DFT results

Ga3Fe [P42/mnm, No. 136], substitutional tantalum impurity at the iron site, 1-in-8 replacement | r²SCAN (remark: doubtful) | cell parameter a: 6.237 Å | cell parameter along the c axis: 6.714 Å | average of the 9 shortest interatomic distances from the doping site: 2.564 Å | per-atom volume change ΔV/V_0: 5.097 %
ordered GaTe0.625S0.375 [Pm, No. 6] | PET-OMAD-S+D3(BJ) (machine-learned potential) | highest Γ-point phonon frequency of the simulation cell: 322.3 1/cm